Simulation summary

Task: estimate the r2SCAN ΔSCF on r2SCAN+rVV10 geometries result for a surface Hf atom (bonded to 6 O, and to N of the adsorbate; 3.2 Å below the adsorbate-free surface's top heavy atom) beside intact adsorbed NH3 on a-HfO2 functionalized with OH at 6.7 groups/nm² (adsorbed at a surface density of 0.84 × 10¹⁴ per cm²) (remark: its lab check passed, but had no case like this; one small patch, and a learned potential made the glass; its calibration, in a metal, may not carry over; less sure for a transition metal in a compound).
Answer: hafnium 4f7/2 ionisation energy referred to the adsorbate-free surface's vacuum level after calibration against a single measured line 20.77 eV